| formula | method | remark | fragmentation energy at 0 K [eV] |
|---|---|---|---|
| gas-phase dissociation Ta(SiMe3)F4⁻ → Ta(SiMe3)F3⁻ + F | ωB97M-V//ωB97X-D3(BJ) | not checked against measurements | 6.15 |
| W(CO)4(OH2)⁺ → CO⁺ + W(CO)3(OH2) (gas phase) | ωB97M-V//ωB97X-D3(BJ) | not checked against measurements; far from the other functionals | 8.85 |
| the gas-phase dissociation ZrCl3Br⁺ → ZrCl3⁺ + Br | ωB97M-V//ωB97X-D3(BJ) | not checked against measurements | 1.20 |
| gas-phase dissociation SH(NMe2)⁻ (in loosely held pieces) → SH + NMe2⁻ | ωB97M-V//ωB97X-D3(BJ) | not checked against measurements | 2.19 |